DFT results

* bare rutile SnO$_2$(110), ordered monolayer of the carboxylic acid C7HF5O2 (R-COOH → RCOO* + H*, R = pentafluorophenyl, H* on a surface anion), surface density 1.86 molecules per nm², 2 in each cell: rev-vdW-DF2 (remark: this kind of calculation missed its lab check; sensitive to the slab's thickness) monolayer thickness d between the uppermost atoms of the uncoated substrate and of the molecules, neglecting H 5.5 angstrom